Relaxed structures from a DFT study of SiHCl2 adsorbed on Si-terminated tetragonal WSi2(112) precovered with 14.5 Si per nm²

They can include metastable forms and reference structures, such as a clean host or a free molecule. Learned potentials proposed many of the starting structures, and made any amorphous part.

A slab (Cl2HSi79W24), relaxed in rev-vdW-DF2 with the first 48 atoms held:
106
Lattice="12.8777 0 0 -3.2607 9.6582 0 0 0 27.5" pbc="T T F"
Si 3.079 3.092 6
Si 9.518 3.092 6
Si -0.154 6.311 6
Si 6.285 6.311 6
Si 3.051 9.531 6
Si 9.49 9.531 6
Si 5.51 2.3 6.67
Si 11.949 2.3 6.67
Si 2.276 5.519 6.67
Si 8.715 5.519 6.67
Si -0.957 8.739 6.67
Si 5.482 8.739 6.67
W 1.479 1.485 7.322
W 7.918 1.485 7.322
W 4.685 4.705 7.322
W 11.124 4.705 7.322
W 1.451 7.924 7.322
W 7.89 7.924 7.322
Si 3.887 0.671 7.973
Si 10.326 0.671 7.973
Si 0.654 3.89 7.973
Si 7.093 3.89 7.973
Si 3.86 7.109 7.973
Si 10.299 7.109 7.973
Si 3.085 3.098 8.643
Si 9.524 3.098 8.643
Si -0.148 6.317 8.643
Si 6.29 6.317 8.643
Si 3.057 9.537 8.643
Si 9.496 9.537 8.643
W 5.493 2.283 9.294
W 11.932 2.283 9.294
W 2.26 5.503 9.294
W 8.699 5.503 9.294
W -0.973 8.722 9.294
W 5.465 8.722 9.294
Si 1.462 1.468 9.946
Si 7.901 1.468 9.946
Si 4.668 4.688 9.946
Si 11.107 4.688 9.946
Si 1.435 7.907 9.946
Si 7.874 7.907 9.946
Si 3.893 0.676 10.616
Si 10.332 0.676 10.616
Si 0.66 3.896 10.616
Si 7.099 3.896 10.616
Si 3.866 7.115 10.616
Si 10.304 7.115 10.616
W 3.085 3.092 11.336
W 9.511 3.094 11.274
W -0.169 6.314 11.291
W 6.292 6.314 11.327
W 3.052 9.514 11.285
W 9.494 9.542 11.292
Si 5.508 2.261 11.882
Si 11.884 2.342 11.861
Si 2.258 5.49 11.937
Si 8.707 5.511 11.902
Si -1.011 8.708 11.928
Si 5.475 8.718 11.902
Si 1.549 1.426 12.56
Si 4.67 4.689 12.641
Si 7.938 7.986 12.563
Si 7.922 1.459 12.664
Si 11.093 4.712 12.68
Si 1.434 7.925 12.669
W 3.923 0.676 13.239
W 10.338 0.678 13.248
W 0.629 3.925 13.231
W 7.115 3.861 13.18
W 3.848 7.118 13.266
W 10.287 7.109 13.326
Si -0.216 6.348 13.849
Si 9.539 3.111 13.86
Si 6.284 6.19 13.925
Si 3.044 9.535 13.895
Si 2.939 2.961 14.001
Si -0.27 1.602 14.082
Si 5.431 2.483 14.468
Si 8.675 5.448 14.502
Si 5.406 8.95 14.475
Si 2.011 5.867 14.555
Si -1.023 8.896 14.563
Si 8.579 8.555 14.886
Si -0.596 4.048 15.551
Si 4.653 6.096 15.67
Si 4.603 0.393 15.811
Si 9.447 1.439 15.782
Si 7.629 3.22 15.785
Si 10.756 5.98 15.812
Si 3.847 3.871 16.071
Si 7.042 7.119 16.127
Si 3.256 8.087 16.063
Si 0.194 0.507 16.152
Si 1.574 4.565 16.59
Si 11.484 2.174 16.772
Si -0.645 7.585 16.784
Si 5.549 2.364 16.94
Si 8.549 5.311 16.916
Si 5.417 8.914 16.878
Si 2.383 0.194 17.018
Si 1.548 6.818 17.13
Si 11.305 2.679 19.056
Cl -1.046 4.667 19.39
Cl 9.332 2.412 19.636
H 12.144 1.869 19.982

A slab (Cl2HSi79W24), relaxed in rev-vdW-DF2 with the first 48 atoms held:
106
Lattice="12.8777 0 0 -3.2607 9.6582 0 0 0 27.5" pbc="T T F"
Si 3.079 3.092 6
Si 9.518 3.092 6
Si -0.154 6.311 6
Si 6.285 6.311 6
Si 3.051 9.531 6
Si 9.49 9.531 6
Si 5.51 2.3 6.67
Si 11.949 2.3 6.67
Si 2.276 5.519 6.67
Si 8.715 5.519 6.67
Si -0.957 8.739 6.67
Si 5.482 8.739 6.67
W 1.479 1.485 7.322
W 7.918 1.485 7.322
W 4.685 4.705 7.322
W 11.124 4.705 7.322
W 1.451 7.924 7.322
W 7.89 7.924 7.322
Si 3.887 0.671 7.973
Si 10.326 0.671 7.973
Si 0.654 3.89 7.973
Si 7.093 3.89 7.973
Si 3.86 7.109 7.973
Si 10.299 7.109 7.973
Si 3.085 3.098 8.643
Si 9.524 3.098 8.643
Si -0.148 6.317 8.643
Si 6.29 6.317 8.643
Si 3.057 9.537 8.643
Si 9.496 9.537 8.643
W 5.493 2.283 9.294
W 11.932 2.283 9.294
W 2.26 5.503 9.294
W 8.699 5.503 9.294
W -0.973 8.722 9.294
W 5.465 8.722 9.294
Si 1.462 1.468 9.946
Si 7.901 1.468 9.946
Si 4.668 4.688 9.946
Si 11.107 4.688 9.946
Si 1.435 7.907 9.946
Si 7.874 7.907 9.946
Si 3.893 0.676 10.616
Si 10.332 0.676 10.616
Si 0.66 3.896 10.616
Si 7.099 3.896 10.616
Si 3.866 7.115 10.616
Si 10.304 7.115 10.616
W 9.486 9.535 11.24
W 3.087 3.091 11.331
W 9.515 3.085 11.261
W -0.161 6.323 11.287
W 6.283 6.315 11.333
W 3.041 9.515 11.307
Si 5.507 2.257 11.893
Si 11.923 2.283 11.91
Si 2.262 5.497 11.927
Si 8.713 5.505 11.888
Si -1.028 8.745 11.919
Si 5.467 8.712 11.919
Si 1.439 1.473 12.581
Si 4.693 4.71 12.632
Si 7.946 8.001 12.558
Si 7.925 1.46 12.675
Si 11.101 4.684 12.65
Si 1.43 7.932 12.672
W 10.355 0.704 13.232
W 0.647 3.916 13.217
W 7.137 3.867 13.191
W 3.864 0.699 13.267
W 3.844 7.115 13.316
W 10.309 7.101 13.258
Si 9.559 3.122 13.848
Si -0.223 6.276 13.823
Si 6.339 6.233 13.934
Si 3.003 9.505 13.936
Si 2.971 3.064 13.965
Si -0.518 1.841 14.446
Si 5.445 2.544 14.485
Si 8.707 5.506 14.484
Si -0.975 8.684 14.508
Si 5.37 9.07 14.488
Si 2.007 5.829 14.596
Si 8.795 8.733 14.778
Si 2.681 1.301 15.623
Si -0.536 4.088 15.631
Si 4.8 5.984 15.704
Si 9.662 1.46 15.793
Si 7.766 3.275 15.793
Si 10.821 6.041 15.822
Si 4.888 0.388 16.002
Si 7.198 7.24 16.046
Si 3.841 3.818 16.148
Si 3.492 7.908 16.072
Si 0.434 0.58 16.237
Si 1.59 4.563 16.748
Si -0.597 7.812 16.686
Si 5.686 2.463 16.95
Si 8.638 5.389 16.911
Si 5.554 8.952 16.889
Si 11.668 2.217 17.009
Si 1.552 6.841 16.957
Si -1.337 8.597 18.772
H -2.807 8.612 19.008
Cl 2.65 0.824 19.272
Cl -0.539 7.237 20.134

A slab (Cl2HSi79W24), relaxed in rev-vdW-DF2 with the first 48 atoms held:
106
Lattice="12.8777 0 0 -3.2607 9.6582 0 0 0 27.5" pbc="T T F"
Si 3.079 3.092 6
Si 9.518 3.092 6
Si -0.154 6.311 6
Si 6.285 6.311 6
Si 3.051 9.531 6
Si 9.49 9.531 6
Si 5.51 2.3 6.67
Si 11.949 2.3 6.67
Si 2.276 5.519 6.67
Si 8.715 5.519 6.67
Si -0.957 8.739 6.67
Si 5.482 8.739 6.67
W 1.479 1.485 7.322
W 7.918 1.485 7.322
W 4.685 4.705 7.322
W 11.124 4.705 7.322
W 1.451 7.924 7.322
W 7.89 7.924 7.322
Si 3.887 0.671 7.973
Si 10.326 0.671 7.973
Si 0.654 3.89 7.973
Si 7.093 3.89 7.973
Si 3.86 7.109 7.973
Si 10.299 7.109 7.973
Si 3.085 3.098 8.643
Si 9.524 3.098 8.643
Si -0.148 6.317 8.643
Si 6.29 6.317 8.643
Si 3.057 9.537 8.643
Si 9.496 9.537 8.643
W 5.493 2.283 9.294
W 11.932 2.283 9.294
W 2.26 5.503 9.294
W 8.699 5.503 9.294
W -0.973 8.722 9.294
W 5.465 8.722 9.294
Si 1.462 1.468 9.946
Si 7.901 1.468 9.946
Si 4.668 4.688 9.946
Si 11.107 4.688 9.946
Si 1.435 7.907 9.946
Si 7.874 7.907 9.946
Si 3.893 0.676 10.616
Si 10.332 0.676 10.616
Si 0.66 3.896 10.616
Si 7.099 3.896 10.616
Si 3.866 7.115 10.616
Si 10.304 7.115 10.616
W 3.087 3.096 11.321
W 9.513 3.088 11.264
W -0.164 6.323 11.297
W 6.285 6.319 11.33
W 3.05 9.512 11.291
W 9.494 9.53 11.25
Si 5.506 2.265 11.884
Si 11.916 2.279 11.901
Si 2.256 5.503 11.919
Si 8.715 5.51 11.897
Si -1.006 8.723 11.92
Si 5.47 8.713 11.912
Si 1.464 1.466 12.623
Si 7.952 8.001 12.554
Si 7.926 1.463 12.672
Si 4.664 4.691 12.651
Si 11.105 4.696 12.665
Si 1.422 7.935 12.697
W 3.91 0.71 13.233
W 10.356 0.698 13.239
W 0.642 3.897 13.178
W 7.122 3.874 13.176
W 3.835 7.117 13.321
W 10.306 7.117 13.313
Si 9.542 3.124 13.848
Si 6.307 6.209 13.921
Si -0.2 6.323 13.888
Si 3.025 9.539 13.903
Si 2.946 3.021 13.993
Si -0.511 1.893 14.417
Si 5.403 2.55 14.467
Si 8.692 5.473 14.487
Si 2.064 5.666 14.511
Si -1.163 9.022 14.519
Si 5.405 9.024 14.482
Si 8.646 8.647 14.843
Si -0.445 4.131 15.64
Si 4.761 6.09 15.726
Si 4.616 0.439 15.793
Si 9.589 1.501 15.793
Si 7.671 3.235 15.769
Si 10.821 6.003 15.778
Si 3.341 8.051 16.023
Si 3.857 3.901 16.138
Si 7.107 7.174 16.09
Si 0.162 0.549 16.258
Si 1.677 4.795 16.695
Si -0.579 7.592 16.794
Si 2.392 0.184 16.928
Si 5.574 2.382 16.919
Si 8.6 5.342 16.89
Si 5.467 8.956 16.871
Si 11.565 2.301 17.003
Si 1.657 7.034 17.373
Si 1.947 7.651 19.618
Cl 5.091 0.051 19.841
H 3.22 7.217 20.258
Cl 0.389 6.777 20.667

A slab (Cl2HSi79W24), relaxed in rev-vdW-DF2 with the first 48 atoms held:
106
Lattice="12.8777 0 0 -3.2607 9.6582 0 0 0 27.5" pbc="T T F"
Si 3.079 3.092 6
Si 9.518 3.092 6
Si -0.154 6.311 6
Si 6.285 6.311 6
Si 3.051 9.531 6
Si 9.49 9.531 6
Si 5.51 2.3 6.67
Si 11.949 2.3 6.67
Si 2.276 5.519 6.67
Si 8.715 5.519 6.67
Si -0.957 8.739 6.67
Si 5.482 8.739 6.67
W 1.479 1.485 7.322
W 7.918 1.485 7.322
W 4.685 4.705 7.322
W 11.124 4.705 7.322
W 1.451 7.924 7.322
W 7.89 7.924 7.322
Si 3.887 0.671 7.973
Si 10.326 0.671 7.973
Si 0.654 3.89 7.973
Si 7.093 3.89 7.973
Si 3.86 7.109 7.973
Si 10.299 7.109 7.973
Si 3.085 3.098 8.643
Si 9.524 3.098 8.643
Si -0.148 6.317 8.643
Si 6.29 6.317 8.643
Si 3.057 9.537 8.643
Si 9.496 9.537 8.643
W 5.493 2.283 9.294
W 11.932 2.283 9.294
W 2.26 5.503 9.294
W 8.699 5.503 9.294
W -0.973 8.722 9.294
W 5.465 8.722 9.294
Si 1.462 1.468 9.946
Si 7.901 1.468 9.946
Si 4.668 4.688 9.946
Si 11.107 4.688 9.946
Si 1.435 7.907 9.946
Si 7.874 7.907 9.946
Si 3.893 0.676 10.616
Si 10.332 0.676 10.616
Si 0.66 3.896 10.616
Si 7.099 3.896 10.616
Si 3.866 7.115 10.616
Si 10.304 7.115 10.616
W 9.487 9.535 11.24
W 3.086 3.09 11.33
W 9.515 3.085 11.261
W -0.161 6.324 11.287
W 6.283 6.315 11.334
W 3.041 9.514 11.308
Si 5.507 2.256 11.892
Si 11.922 2.284 11.909
Si 2.262 5.498 11.925
Si 8.713 5.505 11.888
Si -1.028 8.745 11.921
Si 5.468 8.712 11.92
Si 1.44 1.473 12.581
Si 4.694 4.71 12.632
Si 7.948 8.001 12.559
Si 7.925 1.458 12.676
Si 11.101 4.684 12.65
Si 1.43 7.931 12.674
W 10.356 0.703 13.232
W 0.647 3.918 13.214
W 7.136 3.865 13.19
W 3.865 0.699 13.27
W 3.846 7.114 13.317
W 10.309 7.1 13.26
Si 9.558 3.12 13.848
Si -0.223 6.274 13.826
Si 6.344 6.232 13.934
Si 3.004 9.504 13.939
Si 2.97 3.07 13.963
Si -0.513 1.841 14.442
Si 5.442 2.542 14.485
Si 8.711 5.497 14.485
Si -0.968 8.677 14.509
Si 5.374 9.067 14.489
Si 2.012 5.816 14.592
Si 8.793 8.73 14.779
Si 2.67 1.308 15.613
Si -0.532 4.091 15.63
Si 4.805 5.985 15.701
Si 9.663 1.46 15.795
Si 7.767 3.273 15.793
Si 10.818 6.048 15.831
Si 4.875 0.384 16.001
Si 3.842 3.822 16.146
Si 7.203 7.236 16.051
Si 3.503 7.909 16.075
Si 0.427 0.576 16.233
Si -0.588 7.818 16.69
Si 1.592 4.56 16.756
Si 5.682 2.46 16.949
Si 8.64 5.387 16.913
Si 1.556 6.84 16.937
Si 5.563 8.95 16.892
Si 11.671 2.216 17.007
Si -1.111 8.836 18.744
H 2.21 0.664 18.83
Cl 9.904 8.241 19.438
Cl 0.325 8.14 20.088
